## In-Zn-O in the amorphous phase (In:Zn at. ratio 1:3), Zn atom (bonded to 4 O at 1.93 to 2.26 Å), defect-free, quenched sample 5
r2SCAN with semicore states results
remark: such values missed their lab check; a learned potential made the glass
⁶⁷Zn quadrupolar coupling constant C_Q: 38.8 MHz

## amorphous Ga-Zn oxide (Ga:Zn = 1:2), Zn atom (neighbours O at 1.92, 1.95 and 2.06 Å; H at 1.59 Å; nearest metal Zn at 2.82 Å; 1.59 Å from the defect) at interstitial H (charge -1; as H on metal; nearest metals Zn at 1.6 Å, Zn at 1.7 Å, Ga at 2.5 Å, Zn at 2.9 Å and Zn at 2.9 Å)
DFT (r2SCAN) results
remark: such values missed their lab check; a learned potential made the glass; usually not the lowest form at this charge; includes a lasting rearrangement of the glass
⁶⁷Zn quadrupolar coupling constant C_Q: -21.0 MHz
asymmetry ηQ of the quadrupole coupling tensor: 0.48

## amorphous InGaZnO_x (In/Ga/Zn molar ratio 1/3/6), Zn atom (bonded to 4 O at 1.89 to 2.09 Å), defect-free, quenched sample 7
r2SCAN with semicore states results
remark: such values missed their lab check; a learned potential made the glass; the sign means little, as η is near 1
⁶⁷Zn quadrupolar coupling constant C_Q: -26.2 MHz

## In-Zn-O in the amorphous phase (In:Zn at. ratio 1:2), Zn atom (bonded to 4 O; 3.78 Å from the defect) at an O vacancy (charge 0; the missing O was bonded to 3 In and 2 Zn; nearest metals Zn at 1.6 Å, In at 1.9 Å, In at 2.4 Å, Zn at 2.4 Å and In at 2.7 Å)
DFT (r2SCAN) results
remark: such values missed their lab check; a learned potential made the glass; includes a lasting rearrangement of the glass
⁶⁷Zn quadrupolar coupling constant C_Q: -13.7 MHz
asymmetry ηQ of the quadrupole coupling tensor: 0.41